First-principles data

With RPBE on rescaled r2SCAN geometries (VASP), we obtain for In on Au's site at the coherent twin boundary on (111) in Au (Fm-3m) (remark: not checked against measurements) an E_seg at the site nearest the fault plane, negative for binding of -0.035 eV. Calculations on O2 adsorbed on the Rh(100) surface with RPBE//rev-vdW-DF2 (remark: the same calculation in rev-vdW-DF2 missed its lab check) yield an E_ads (negative if bound) of -1.27 eV and an E_form using H2O gas and H2 gas as references of 3.45 eV. Calculations on P42/nmc tetragonal HfO2, Be on 3.12% of cation sites, compensating O vacancies on 1.56% of O sites (clamped to the polar phase's (111) plane at -2% biaxial strain, in its own lowest orientation, one quasi-random Hf31BeO63 cell) with HSE06 on r2SCAN+rVV10 geometries (remark: not checked against measurements; the tetragonal cell is distorted, and is tetragonal only on average) yield a computed electronic band gap (counting any defect levels) of 5.94 eV. With HSE06 at r2SCAN's lattice, we obtain for N on O's site next to Zr on Hf's site in HfO2 (Pca21) (charge +1, at a 3-fold site of O, C1 symmetry, local vibrational mode: the only one) (remark: its lab check passed, but had no case like this; the structure may be metastable in r2SCAN; may lie within the host's longitudinal optical band) a ν_harm of 861 cm⁻¹. Calculations on the breaking of the Si-O bond of Si(OH)3-OH with H3PO4 as the aqueous etchant (2 further explicit waters, etchant at 1 mol/L, associative path) with PBE0-D3(BJ)/SMD//B3LYP-D4 (remark: this method missed its lab check; the change with temperature is unreliable) yield a log₁₀(k_TST/s⁻¹) per bond (80 °C, [etchant] = 1 M) of 3.7 and a log₁₀(k_TST/s⁻¹) per bond (160 °C, [etchant] = 1 M) of 3.5. Calculations on rock salt AlN with Ca on 12.5% of the cation sites and Sn on 12.5% of the cation sites (stress-free, one quasi-random Al36Ca6Sn6N48 cell) with DFT-r2SCAN (remark: not checked against measurements) yield an a-axis lattice constant of 4.245 Å. With HISS, we obtain for interstitial O atom in the vicinity of the a-HfO2/a-Al2O3 interface (5.5 Å into the amorphous Al2O3 from interface 1, bonded to 1 Al + 1 O at charge +1, bonded to 3 Al at charge -2) (remark: one site in one model; the same calculation in HSE06 missed its lab check) a +1/0 trap level above the valence band edge of amorphous HfO2 of 1.52 eV. With DFT-HSE06, we obtain for a Pt interstitial defect in ZnO (zinc oxide) (with the pure elements as reservoirs) (remark: a lower state may be missing; a hybrid suits this metal reservoir poorly; not checked against measurements) a formation energy with the Fermi level at midgap of 4.31 eV, an energetically most favorable charge state, Fermi level halfway between VBM and CBM of 1 e, a ΔEf(q = +4) with the Fermi energy at the VBM of 1.03 eV, a ΔEf(q = +2) with the Fermi energy at the VBM of 2.23 eV, a ΔEf(q = +1) with the Fermi energy at the VBM of 3.04 eV and a ΔEf(q = 0) with the Fermi energy at the VBM of 4.56 eV. Calculations on Zn-doped AlP (F-43m, 3.8×10²⁰ cm⁻³, 1.56% of Al sites substituted) (periodic array of neutral dopants, at the undoped r2SCAN lattice, no spin-orbit coupling) with DFT-r2SCAN (remark: not checked against measurements) yield a Fermi level position below the VBM in a rigid-band model of the undoped host with the same number of holes of 0.080 eV and a Fermi-level DOS of the undoped crystal in the rigid-band approximation (RBA) at the same hole density p of 6.9e+21 per eV per cm³. With r2SCAN on r2SCAN+rVV10 geometries, we obtain for intact adsorbed TaF5 on clean Si-Co-Si trilayer-terminated CoSi2(111) (coverage 0.91 per nm²) (remark: partly dissociated, with a bond stretched by over 18%) a work function after adsorption of 5.47 eV. With ωB97M-V/SMD//B3LYP-D4, we obtain for In-As cleavage by aqueous acetic acid in an In(OH)2(H2O)-AsH2 cluster representing InAs (3 further explicit waters, etchant at 1 mol/L, a path on which the metal first binds the new group) (remark: this method missed its lab check; the metal has fewer neighbors than in many solids, so may react far more easily than its film; the metal may hold too few waters; ωB97M-V's barriers on metals are below measured ones) a log₁₀(k_TST/s⁻¹) per bond (25 °C, [etchant] = 1 M) of -5.5. Calculations on ZnO (P63mc) at a doping level of 1.2×10²¹ cm⁻³ (2.78% substitution of Zn by Bi) (periodic array of neutral dopants, at the undoped r2SCAN lattice, no spin-orbit coupling) with HSE06 on r2SCAN geometries (remark: this method missed its lab check) yield a computed ΔEg (undoped host, same electron density, jellium background) of -0.136 eV, an increase in the optical gap ΔEg,opt (undoped host, equal electron density in jellium) of 1.223 eV, a m*e,opt of the undoped host at matched carrier density with jellium compensation of 0.437 m_e and an unscreened free-carrier plasma energy of the undoped crystal with as many electrons and a uniform neutralising background of 1.93 eV. With transition-state theory with Eckart tunneling on ωB97M-V//ωB97X-D3(BJ), we obtain for the gas-phase reaction Pt(MeCp)(CH3)3 + SiCl4 → Pt(MeCp)(CH3)2Cl + SiCl3CH3 (remark: not checked against measurements; part of the path wasn't followed, so the barrier may be higher) a log₁₀[k∞(100 °C)/(cm³ molec⁻¹ s⁻¹)] of -39.4, a log₁₀[k∞(200 °C)/(cm³ molec⁻¹ s⁻¹)] of -34.4, a log₁₀[k∞(300 °C)/(cm³ molec⁻¹ s⁻¹)] of -31.1 and a log₁₀[k∞(400 °C)/(cm³ molec⁻¹ s⁻¹)] of -28.7. Calculations on the gas-phase protolysis Ti(N(CH3)2)2Cl2 + CH3OH → Ti(N(CH3)2)(CH3O)Cl2 + HN(CH3)2 with PW6B95-D3(BJ)//ωB97X-D3(BJ) (remark: the same calculation in ωB97M-V missed its lab check on activation energies) yield an enthalpy barrier at 298 K with respect to the free reactants on the singlet potential energy surface of -2.8 kJ mol⁻¹. With PBE0-D3(BJ)/SMD//B3LYP-D4, we obtain for the aqueous cleavage of the Ge-Ge bond of Ge(GeH3)(OH)2-GeH3 (a cluster model of germanium) by F⁻ (2 further explicit waters, etchant at 1 mol/L, associative path) (remark: this method missed its lab check) a relative Gibbs energy of the post-reaction complex (25 °C, separated reactants as zero) of 23.8 kJ mol⁻¹. With CCSD(T)//ωB97X-D3(BJ), we obtain for the gas-phase dissociative ionization e⁻ + PCl2(OSiMe3) → PCl2⁺ + OSiMe3 + 2 e⁻ (remark: not checked against measurements) a thermochemical threshold Eth(0 K) of 13.08 eV. With ωB97M-V//ωB97X-D3(BJ), we obtain for the gas-phase protolysis Mo((CH3)3CN)2Cl2 + N2H4 → Mo((CH3)3CN)2(NH2NH)Cl + HCl (remark: this method missed its lab check on activation energies) an enthalpy of the singlet transition state for step 2 of 2 relative to the separated reactants at 298 K of 18.3 kJ mol⁻¹. Calculations on an In atom (bonded to 4 O; 3.70 Å from the defect) at an O vacancy (charge +2; the missing O was bonded to 2 In and 2 Zn; nearest metals Zn at 2.2 Å, In at 2.5 Å, Zn at 2.6 Å, In at 2.7 Å and Zn at 3.6 Å) in non-crystalline In–Ga–Zn oxide with [In]:[Ga]:[Zn] = 3:1:1 with DFT-r2SCAN (remark: such values missed their lab check, which had only other elements; a learned potential made the glass) yield a C_Q(¹¹⁵In) of -144 MHz and a quadrupolar asymmetry of 0.68. Calculations on Ho-substituted polar orthorhombic HfO2 with Ho on 12.5% of cation sites and 3.12% of the O sites vacant to compensate it (stress-free, one quasi-random Hf28Ho4O62 cell, single domain, axis 1 the long one and 3 along the polarization as counted from fluorite) with DFT-PBEsol (remark: not checked against measurements) yield an elastic stiffness coefficient c44 (Voigt notation) of 74 GPa, an elastic stiffness coefficient c55 (Voigt notation) of 55 GPa and an elastic stiffness coefficient c66 (Voigt notation) of 100 GPa. With LDA on r2SCAN+rVV10 geometries, we obtain for a shorted capacitor of polar (Pca21) HfO2 (001) between W(110) electrodes (8 cation planes thick, bcc W strained to fit the film, abrupt single-domain model, polarization counted from cubic fluorite, with 1/2 N added for each outermost cation at its top interface) (remark: not checked against measurements; such voltages were far off in lab checks, mostly with the wrong sign) a built-in bias Vbi (TE minus BE electron barrier, D = 0) of -0.08 V. Calculations on [Sb(C2H3O2)(OH)5]⁻ in aqueous solution (octahedral, singlet, ligand bound by 1 carboxyl O; ligand, in any protonation state: acetate) with B3LYP-D4/C-PCM with no outer waters yield a bond length r(O-H) at the H bearing the most positive charge of 0.971 Å, a ZPE of 308.0 kJ mol⁻¹ and an antimony coordination number (CN) of 6. Calculations on an extra Y atom in amorphous Si2N2O (charge +1, mean over cells) with DFT-r2SCAN (remark: a learned potential made the glass) yield a Bader charge on the yttrium (Y) atom at the migration transition state of 2.12 e, a net spin moment at the transition state of migration of 0.0 Bohr magnetons, a dNN(Y) at the migration transition state of 2.13 Å and a saddle-point strain energy of the amorphous network during migration of 7.64 eV. Calculations on the reaction Ca(Me2amd)* + F* → Ca vacancy + CaF(Me2amd)(g) (Me2amd = N,N'-dimethylacetamidinate) at a top Ca atom (originally bonded to 7 F) on (111) CaF2 surface (1.52 nm² cell) with RPBE//r2SCAN+rVV10 (remark: not checked against measurements) yield a desorption energy of the volatile etch product of 3.12 eV. Calculations on an isolated Co adatom on Co(0001) with 0.25 ML of Ga substituted into the surface layer with transition-state theory on r2SCAN+rVV10 with RPBE's prefactor (remark: not checked against measurements; the added element's arrangement is assumed) yield a Γ_hop per path in the easiest direction at 25 °C of 7800 s⁻¹, a Γ_hop per path in the easiest direction at 100 °C of 410000 s⁻¹, a Γ_hop per path in the easiest direction at 250 °C of 3.7e+07 s⁻¹ and a Γ_hop per path in the easiest direction at 400 °C of 4.5e+08 s⁻¹.